the GaInP2(11-20) surface in P3m1, #156 (6.0-Å-thick slab) was studied in PBEsol, where its calculated band gap equals 1.0 eV. Experimentally, bulk Ga0.5In0.5P (alloy, F-43m) has a band gap of 1.85 eV (direct).
the Lu4OS5(100) surface in C2, #5 (14.7-Å-thick slab) was studied in HSE06+D3(BJ), where its calculated band gap equals 3.6 eV.